## Sr2Rh4ZnSb3 [P-4m2]
r2SCAN results
plasma frequency: 3.51 eV
Fermi velocity v_F (rms): 4.01 ×10⁵ m/s
ρ_0λ product: 17.7 ×10⁻¹⁶ Ω m²
smallest intraband plasma frequency: 3.12 eV
maximum Drude plasma frequency: 3.70 eV
best-axis ρλ: 15.7 ×10⁻¹⁶ Ω m²